r2SCAN-D4//ωB97X-D3(BJ) gives gaseous Zr(vinyl)(OMe)3 (name: trimethoxo(vinyl)zirconium) (remark: not checked against measurements; the ion is at best metastable) an adiabatic electron affinity EA_ad of -0.15 eV and a vertical detachment energy (VDE) of the anion of 0.76 eV. PBE0-D3(BJ)//ωB97X-D3(BJ) gives gaseous GaCl2(NHtBu) (name: (tert-butylamido)dichlorogallium) (remark: not checked against measurements) an adiabatic electron affinity EA_ad of 1.18 eV and a vertical detachment energy (VDE) of the anion of 2.63 eV. r2SCAN-D4//ωB97X-D3(BJ) gives gaseous AlMeI2 (name: diiodo(methyl)aluminium) (remark: not checked against measurements) an adiabatic electron affinity EA_ad of 1.33 eV and a vertical detachment energy (VDE) of the anion of 2.24 eV. CCSD(T)//ωB97X-D3(BJ) predicts that gaseous OsCp (name: (cyclopentadienyl)osmium) (remark: not checked against measurements; a structure keeps a stray imaginary mode; a ground state's spin is unsure) has an adiabatic electron affinity EA_ad of 0.74 eV.